Calculated properties

[r²SCAN] β-tellurium trioxide (213̄1): VBM depth below vacuum = 6.34 eV
[r²SCAN] monoclinic Ti₃SnO₈ (1 0 1) in P2/m, no. 10: VBM depth below vacuum = 8.15 eV
[r²SCAN] Cs2LiTaO4 in Cmc21, (010) surface: VBM depth below vacuum = 4.27 eV
[r²SCAN] orthorhombic ordered MgSn₀.₅Ge₀.₅N₂ (0 1 0) in Pmn2₁, no. 31: VBM depth below vacuum = 4.86 eV
[r²SCAN+rVV10] cubic stannous oxide (SnO) in P2₁3, no. 198, (1 1 0) face: VBM depth below vacuum = 5.17 eV; vs lab value: SnO (P4/nmm): ionisation energy 4.65 eV (film, p-type, measured in air, photoelectron spectroscopy in air)
[r²SCAN] monoclinic Y₂ScIrS₆ (0 0 1) in P2₁/c, no. 14: VBM depth below vacuum = 4.91 eV
[r²SCAN+U] triclinic K₃CuO₃ (1 1 1) in P1̄, no. 2: VBM depth below vacuum = 2.10 eV
[r²SCAN] rhombohedral lithium nitrate (LiNO₃) in R3̄c, no. 167, (101̄4) face: VBM depth below vacuum = 7.30 eV
[r²SCAN] triclinic Cs₃Al₃OSe₄S (1 0 0) in P1̄, no. 2: VBM depth below vacuum = 4.64 eV
[r²SCAN] orthorhombic Sr₆GeN₂Se (0 1 0) in Pmn2₁, no. 31: VBM depth below vacuum = 1.90 eV
[r²SCAN] hexagonal Y₂CS (101̄4) in P6₃/mmc, no. 194: VBM depth below vacuum = 2.60 eV
[r²SCAN] tetragonal Zn₂AuAlTe₄ (1 0 2) in I4̄2m, no. 121: VBM depth below vacuum = 5.30 eV
[r²SCAN] orthorhombic K₃CuSn₄ (1 1 0) in Pmmn, no. 59: VBM depth below vacuum = 2.58 eV
[r²SCAN+rVV10] Rb2LiSbF6 in Fm-3m, (110) surface: VBM depth below vacuum = 6.26 eV
[r²SCAN] monoclinic GaAlS₃ (0 1 0) in Cc, no. 9: VBM depth below vacuum = 6.35 eV
[r²SCAN] tetragonal copper aluminum telluride (CuAlTe₂) in I4̄2d, no. 122, (1 1 0) face: VBM depth below vacuum = 5.16 eV
[r²SCAN+rVV10] tetragonal LiIn₄P₃Te₂ (0 0 1) in I4̄m2, no. 119: VBM depth below vacuum = 4.10 eV
[r²SCAN] orthorhombic CaNi₂O₄ (1 0 0) in Pbcm, no. 57: VBM depth below vacuum = 3.41 eV
[r²SCAN] orthorhombic lanthanum indate (1 2 1) in Pnma, no. 62: VBM depth below vacuum = 6.01 eV
[r²SCAN] HBO2 in P21/c, (102) surface: VBM depth below vacuum = 7.02 eV
[r²SCAN] monoclinic Pb₄Sn₂VSbO₁₃ (0 0 1) in P2₁, no. 4: VBM depth below vacuum = 6.11 eV
[r²SCAN] cadmium tin phosphide chalcopyrite (1 1 0): VBM depth below vacuum = 5.48 eV
[r²SCAN] tetragonal NaLiTlBi (1 0 1) in P4/nmm, no. 129: VBM depth below vacuum = 3.58 eV
[r²SCAN] K2Ba7(O2)8 in P-1, (12-1) surface: VBM depth below vacuum = 3.68 eV
[r²SCAN+rVV10] tetragonal magnesium germanium nitride (MgGeN₂) in I4̄2d, no. 122, (1 1 0) face: VBM depth below vacuum = 5.56 eV
[r²SCAN+rVV10] monoclinic BiCuO₂ (0 0 1) in P2₁/m, no. 11: VBM depth below vacuum = 4.39 eV
[r²SCAN+rVV10] orthorhombic MgAl₃SiP₅ (5 1 0) in C222₁, no. 20: VBM depth below vacuum = 5.64 eV
[r²SCAN+D4] trigonal Li₄Ag₂Te₃ (0001) in P3̄m1, no. 164: VBM depth below vacuum = 4.58 eV
[r²SCAN] SrTi2O5 in Cmcm, (010) surface: VBM depth below vacuum = 6.13 eV
[r²SCAN] rhombohedral Co₃RhSn₃Ge₃Te₆ (101̄1) in R3̄, no. 148, treated as non-magnetic: VBM depth below vacuum = 5.07 eV
[r²SCAN] Cu2ZnGeTe4 in I-42m, (001) surface: VBM depth below vacuum = 4.72 eV
[r²SCAN+rVV10] ZnGeN2 in I-42d, (110) surface: VBM depth below vacuum = 6.06 eV